First-principles data

Q: What does harmonic transition-state theory on RPBE//rev-vdW-DF2 give for the reaction Al(C2H5)(Cp)* → Al(Cp)* + C2H5* on Al-terminated RuAl(100)?
A: The base-10 logarithm of the forward reaction rate constant in s⁻¹ at 200 °C is 10.8, the base-10 logarithm of the forward reaction rate constant in s⁻¹ at 300 °C is 11.5, the base-10 logarithm of the forward reaction rate constant in s⁻¹ at 400 °C is 11.9 and the log10 of the backward rate constant in site⁻¹ s⁻¹ at 300 °C and unit coverages is 8.2.

Q: What does rev-vdW-DF2//r2SCAN+rVV10 give for CF4 adsorbed on an α-cristobalite SiO2(101) slab carrying 4.9 Si-CH3 per nm² (non-dissociative adsorption, θ = 0.61 nm⁻²) (remark: not checked against measurements)?
A: The ΔE_ads (negative means binding) is -0.13 eV.

Q: What does rev-vdW-DF2//r2SCAN+rVV10 give for GaEt3 adsorbed on β-Si3N4(0001) with 6.0 F and 6.0 NH per nm² (coverage 0.67 per nm², intact) (remark: not checked against measurements)?
A: The ΔE_ads (negative means binding) is -0.60 eV.

Task: estimate the DFT-HSE06 result for an O vacancy occupied by two H atoms in amorphous InGaZnO4 with a cooling rate of 3 K ps⁻¹ (remark: a learned potential made the glass; not checked against measurements; in r2SCAN it would probably ionise first at some sites).
Answer: standard deviation over sites of the lowest single-hop migration barrier for H moving between metal atoms, charge state 0 0.33 eV, standard deviation across sites of the minimum single-step activation energy for 2 M–H → M–H + OH (M = metal, q = 0) 0.44 eV and scatter across sites (one standard deviation) of the lowest single-hop barrier to association of two cation-bound H atoms into H2 in charge state 0 0.15 eV